Simulation summary

Task: estimate the r2SCAN+rVV10 result for a free-standing (101) film of 6 cation layers cut from tetragonal (P42/nmc) ZrO2 (indexed on a 3.6 × 3.6 × 5.2 Å cell, with 2 H2O taken up on each face per 45 Å² cell) (remark: not checked against measurements).
Answer: mean bond distance from surface O to its 3 nearest-neighbor cations 2.15 angstrom, mean bond distance from surface O to its 4 nearest-neighbor cations 2.26 angstrom, mean OH–cation bond distance for surface OH with 1 cation neighbour 2.01 angstrom and average bond length d$_{avg}$ between surface OH and its 3 coordinating cations 2.35 angstrom

Q: What does r2SCAN+rVV10 give for an unsupported (0001) film of hexagonal (P-3m1) La$_2$O$_3$, 4 cation layers thick (indexed on a 3.9 × 3.9 × 6.1 Å cell, 2×2 cell, with 2 × (O added as a peroxide) on each face per 53 Å² cell) (remark: not checked against measurements)?
A: The mean bond distance from surface O to its 3 nearest-neighbor cations is 2.35 angstrom and the avg. Bader charge of surface O (CN = 3) is -1.37 e.

Q: What does r2SCAN+rVV10 give for a free-standing (110) film of 4 cation layers cut from rutile (P42/mnm) SnO2 (2×1 cell, with 1 × (O replaced by 2 F) on each face per 43 Å² cell) (remark: not checked against measurements)?
A: The mean bond distance from surface O to its 3 nearest-neighbor cations is 2.06 angstrom and the avg. Bader charge of surface O (CN = 3) is -1.28 e.

Task: estimate the r2SCAN+rVV10 result for a free-standing (-101) slab of monoclinic (P21/c) HfO$_2$ with 8 cation layers (with 3 H2O taken up on each face per 35 Å² cell) (remark: not checked against measurements).
Answer: mean bond distance from surface O to its 3 nearest-neighbor cations 2.08 angstrom, avg. Bader charge of surface O (CN = 3) -1.29 e, mean OH–cation bond distance for surface OH with 1 cation neighbour 2.09 angstrom, average Bader charge per surface OH with 1 cation neighbor -0.68 e, average bond length d$_{avg}$ between surface OH and its 2 coordinating cations 2.12 angstrom and average q$_{Bader}$ of surface OH bound to 2 cations -0.67 e